Cmcm HfTe5(010) on P4/mmm MnIr(110) | r²SCAN+rVV10 | work of separation 2.02 J/m² | shortest distance across 2.59 Å | contact potential -0.29 eV
ZrO2 (001) (P42/nmc) with a ScSe (100) (Fm-3m) overlayer | r²SCAN+rVV10 (remark: this method failed a lab check: work of separation) | work of separation 1.27 J/m²
Zr3GeO8 (001) (I-42m) with an Ag2BaSnS4 (001) (I222) overlayer | r²SCAN+rVV10 | work of separation 0.70 J/m² | shortest distance across 2.30 Å | interface dipole -0.19 eV
MoS2 (0001) (P63/mmc) with a TiGe2 (010) (Fddd) overlayer | r²SCAN+rVV10 (remark: this method failed a lab check: work of separation) | work of separation 0.37 J/m²
CuAlS2 (110) (I-42d) with a BeSe (110) (F-43m) overlayer, coincidence cell 2 | r²SCAN+rVV10 | work of separation 0.23 J/m² | shortest distance across 2.13 Å | interface dipole -0.15 eV
CuAlSe2 (103) (I-42d) with an Au (111) (Fm-3m) overlayer | r²SCAN+rVV10 (remark: this method failed a lab check: work of separation) | work of separation 1.03 J/m²
P42/mnm RuO2(100) on P21/m TaSe3(001) | r²SCAN+rVV10 | work of separation 0.44 J/m² | shortest distance across 1.89 Å | contact potential 0.21 eV
P42/mnm MoO2(001) on Fm-3m SrF2(111) | r²SCAN+rVV10 (remark: this method failed a lab check: work of separation) | work of separation 1.09 J/m²
CaTe (100) (Fm-3m) with a Ti2AlN (10-10) (P63/mmc) overlayer | r²SCAN+rVV10 (remark: this method failed a lab check: work of separation) | work of separation 0.61 J/m²
La(111) on Ta-ended TaN(10−11) (tungsten carbide structure) | r²SCAN+rVV10 (remark: this method failed its lab check) | work of separation 2.91 J/m² | work of adhesion (at most twice the metal's surface energy) 1.70 J/m² | contact angle 0 degrees
CaCd2As2 (0001) (P-3m1) with a Ge2Sb2Te5 (0001) (P-3m1) overlayer | r²SCAN+rVV10 | work of separation 0.50 J/m² | shortest distance across 2.99 Å | interface dipole 0.46 eV
MoO3 (100) (Pnma) with a WN (10-10) (P-6m2) overlayer | r²SCAN+rVV10 (remark: this method failed a lab check: work of separation) | work of separation 0.32 J/m²